Crystal; Symmetry; Method; Longitudinal velocity of sound [km s⁻¹]; Transverse sound velocity [km s⁻¹]; Debye temp. [K]; experiment
1T-CrTe2; -; vdW-DF3-opt2; 3.20; 1.74; 193; -
LiH; Fm-3m; PBE+D3; 11.0; 7.57; 1265; longitudinal speed of sound = 10.15 km/s (polycrystal, 298 K, 7Li isotope, Voigt average of single-crystal constants, ultrasound), transverse speed of sound = 6.75 km/s (polycrystal, 298 K, 7Li isotope, ultrasound), Debye temperature = 953 K (0 to 300 K, calorimetric, 7Li isotope, average over 0-300 K)